Simulation summary

r2SCAN meta-GGA predicts that TaNbMo2C2N2 (space group Pmm2, No. 25) has a r2SCAN resistivity of a square wire of width 8 nm at 300 K of 62.0 uOhm cm.

r2SCAN meta-GGA gives Nb3SiC3 (space group P63/mmc) a r2SCAN resistivity of a square wire of width 8 nm at 300 K of 65.3 uOhm cm.

r2SCAN meta-GGA predicts that HfGeTe (space group P4/nmm) has a r2SCAN resistivity of a square wire of width 8 nm at 300 K of 33.8 uOhm cm.

r2SCAN meta-GGA gives Hf5Mo9N5 (space group P4/mmm) a r2SCAN resistivity of a square wire of width 8 nm at 300 K of 28.2 uOhm cm.

r2SCAN meta-GGA predicts that CaTaN2 (space group R-3m, No. 166) has a r2SCAN resistivity of a square wire of width 8 nm at 300 K of 62.1 uOhm cm.

r2SCAN meta-GGA gives NaSrCu2Sb2 (space group P-3m1) a r2SCAN resistivity of a square wire of width 8 nm at 300 K of 22.8 uOhm cm.

r2SCAN meta-GGA predicts that NdCoC2 (space group Amm2, No. 38) has a r2SCAN resistivity of a square wire of width 8 nm at 300 K of 89.1 uOhm cm.

r2SCAN meta-GGA predicts that Hf2B2C (space group P63/mmc, No. 194) has a r2SCAN resistivity of a square wire of width 8 nm at 300 K of 22.8 uOhm cm.

r2SCAN meta-GGA gives LiN2 (space group R-3m, No. 166) a r2SCAN resistivity of a square wire of width 8 nm at 300 K of 27.4 uOhm cm.

r2SCAN meta-GGA gives Sc3HfAs4 (space group Pm-3m, No. 221) a r2SCAN resistivity of a square wire of width 8 nm at 300 K of 30.7 uOhm cm.

r2SCAN meta-GGA predicts that Nd2B5C3 (space group Amm2, No. 38) has a r2SCAN resistivity of a square wire of width 8 nm at 300 K of 42.0 uOhm cm.

r2SCAN meta-GGA gives TiNb2B4 (space group Immm, No. 71) a r2SCAN resistivity of a square wire of width 8 nm at 300 K of 25.5 uOhm cm.

r2SCAN meta-GGA predicts that V3MoN4 (space group P-6m2, No. 187) has a r2SCAN resistivity of a square wire of width 8 nm at 300 K of 14.2 uOhm cm.

r2SCAN meta-GGA gives MgNbB4 (space group P6/mmm, No. 191) a r2SCAN resistivity of a square wire of width 8 nm at 300 K of 24.5 uOhm cm.

r2SCAN meta-GGA gives TiBeC (space group P63/mmc, No. 194) a r2SCAN resistivity of a square wire of width 8 nm at 300 K of 31.4 uOhm cm.

r2SCAN meta-GGA gives Sc2HfTaRu4 (space group P4/mmm, No. 123) a r2SCAN resistivity of a square wire of width 8 nm at 300 K of 22.4 uOhm cm.